Computed values

When an O atom (neighbours Ga at 1.84 Å (which has 4 O), In at 2.11 Å (6 O), In at 2.14 Å (5 O); 2.73 Å from the defect) at an O vacancy (charge 0; the missing O was bonded to 1 In and 2 Ga; nearest metals In at 1.7 Å, Ga at 1.8 Å, Ga at 2.6 Å, Ga at 3.1 Å and In at 3.8 Å) in amorphous In-Ga-Zn oxide (In:Ga:Zn = 3:2:1) (1 eV broadening, energy scale calibrated to ZnO's measured peak) is calculated with r²SCAN with half a core hole (remark: not checked against measurements; a learned potential made the glass), the peak cross-section of the O K-edge absorption (1st of 4 peaks) is 1.12 Mb, the peak cross-section of the O K-edge absorption (2nd of 4 peaks) is 1.03 Mb, the peak cross-section of the O K-edge absorption (3rd of 4 peaks) is 0.66 Mb and the peak cross-section of the O K-edge absorption (4th of 4 peaks) is 0.59 Mb.
We ran LAK with a full core hole on r²SCAN geometries on an O atom (of a hydroxyl; neighbours Zn at 1.97 Å (which has 4 O), Zn at 1.98 Å (4 O), Zn at 2.46 Å (5 O); H at 0.971 Å; 0.97 Å from the defect) at interstitial H (charge +1; as a hydroxyl; nearest metals Zn at 2.3 Å, Zn at 2.3 Å, Zn at 2.5 Å, Zn at 2.6 Å and Zn at 2.6 Å) in amorphous ternary oxide containing gallium and zinc in a mole ratio of 1 to 5 (1 eV broadening applied, energy calibrant: measured ZnO peak) (remark: not checked against measurements; a learned potential made the glass) and found that its peak cross-section of the O K-edge absorption (1st of 2 peaks) is 1.35 Mb and its peak cross-section of the O K-edge absorption (2nd of 2 peaks) is 0.43 Mb.
We ran LAK with a full core hole on r²SCAN geometries on an O atom (of a hydroxyl; neighbours In at 2.13 Å (which has 5 O), In at 2.14 Å (6 O); H at 0.977 Å; 0.98 Å from the defect) at interstitial H (charge +1; as a hydroxyl; nearest metals In at 2.6 Å, In at 2.8 Å, In at 2.8 Å, Ga at 3.3 Å and In at 3.6 Å) in amorphous ternary oxide containing indium and gallium in a mole ratio of 2 to 1 (1 eV broadening applied, energy calibrant: measured ZnO peak) (remark: not checked against measurements; a learned potential made the glass) and found that its peak cross-section of the O K-edge absorption (1st of 4 peaks) is 0.70 Mb, its peak cross-section of the O K-edge absorption (2nd of 4 peaks) is 1.10 Mb, its peak cross-section of the O K-edge absorption (3rd of 4 peaks) is 0.78 Mb and its peak cross-section of the O K-edge absorption (4th of 4 peaks) is 0.48 Mb.
When an O atom (neighbours Ga at 1.85 Å (which has 4 O), Ga at 1.87 Å (5 O), Zn at 2.08 Å (4 O)) in amorphous ternary oxide containing gallium and zinc in a mole ratio of 5 to 1 (melt-quench model no. 2, without defects, 1 eV smearing, energy calibration from the experimental ZnO peak position) is calculated with r²SCAN with a full core hole (remark: not checked against measurements; a learned potential made the glass), the peak cross-section of the O K-edge absorption (1st of 2 peaks) is 1.29 Mb and the peak cross-section of the O K-edge absorption (2nd of 2 peaks) is 1.09 Mb.
We ran r²SCAN with a full core hole on an O atom (neighbours Ga at 1.81 Å (which has 4 O), Ga at 1.84 Å (4 O), Ga at 2.04 Å (3 O); 2.94 Å from the defect) at an O vacancy (charge 0; the missing O was bonded to 4 Ga; nearest metals Ga at 1.5 Å, Ga at 2.0 Å, Ga at 2.3 Å, Ga at 2.4 Å and Ga at 3.3 Å) in amorphous ternary oxide containing indium and gallium in a mole ratio of 1 to 5 (1 eV broadening applied, energy calibrant: measured ZnO peak) (remark: not checked against measurements; a learned potential made the glass) and found that its peak cross-section of the O K-edge absorption (1st of 3 peaks) is 1.08 Mb, its peak cross-section of the O K-edge absorption (2nd of 3 peaks) is 0.72 Mb and its peak cross-section of the O K-edge absorption (3rd of 3 peaks) is 0.43 Mb.
When an O atom (neighbours In at 2.12 Å (which has 6 O), In at 2.15 Å (6 O), In at 2.15 Å (6 O), In at 2.49 Å (6 O)) in a-InGaZnO (In:Ga:Zn = 10:1:1) (melt-quench model no. 6, without defects, 1 eV smearing, energy calibration from the experimental ZnO peak position) is calculated with r²SCAN with a full core hole (remark: not checked against measurements; a learned potential made the glass), the peak cross-section of the O K-edge absorption (1st of 2 peaks) is 0.87 Mb and the peak cross-section of the O K-edge absorption (2nd of 2 peaks) is 0.82 Mb.
We ran r²SCAN with half a core hole on an O atom (neighbours Ga at 1.82 Å (which has 4 O), Zn at 1.94 Å (4 O), Zn at 1.96 Å (4 O)) in low-density amorphous InGaZnO₄ (5.24 g/cm³) (melt-quench model no. 7, without defects, 1 eV smearing, energy calibration from the experimental ZnO peak position) (remark: not checked against measurements; a learned potential made the glass) and found that its peak cross-section of the O K-edge absorption (1st of 2 peaks) is 1.17 Mb and its peak cross-section of the O K-edge absorption (2nd of 2 peaks) is 0.44 Mb.
We ran LAK with a full core hole on r²SCAN geometries on an O atom (of a hydroxyl; neighbours Ga at 1.88 Å (which has 5 O), Zn at 2.12 Å (4 O); H at 0.970 Å; 0.97 Å from the defect) at interstitial H (charge +1; as a hydroxyl; nearest metals Ga at 2.4 Å, Zn at 2.7 Å, Ga at 2.8 Å, Zn at 2.8 Å and Ga at 3.4 Å) in amorphous ternary oxide containing gallium and zinc in a mole ratio of 1 to 1 (1 eV broadening applied, energy calibrant: measured ZnO peak) (remark: not checked against measurements; a learned potential made the glass) and found that its peak cross-section of the O K-edge absorption (1st of 2 peaks) is 1.55 Mb and its peak cross-section of the O K-edge absorption (2nd of 2 peaks) is 0.73 Mb.
When the mean spectrum of 8 random O atoms in amorphous ternary oxide containing indium and gallium in a mole ratio of 1 to 2 (melt-quench model no. 4, without defects, 1 eV smearing, energy calibration from the experimental ZnO peak position) is calculated with r²SCAN with half a core hole (remark: not checked against measurements; a learned potential made the glass), the peak cross-section of the O K-edge absorption (1st of 2 peaks) is 0.97 Mb and the peak cross-section of the O K-edge absorption (2nd of 2 peaks) is 0.84 Mb.